According to r2SCAN+rVV10, a shorted capacitor of polar (Pca21) Hf0.5Zr0.5O2 (001) between Mo(110) electrodes (8 cation planes thick, ordered alloy, bcc Mo strained to fit the film, abrupt single-domain model, polarization counted from cubic fluorite, polarized from bottom to top, with one added H atom between cation planes 4 and 5 from the bottom, one per 79 Å², neutral cell) (remark: not checked against measurements) has a defect-induced change in total Bader electron population of the bottom electrode's host atoms of 0.10, a defect-induced change in total Bader electron population of the top electrode's host atoms of 0.18 and a Bader charge of the added H of 0.59 e.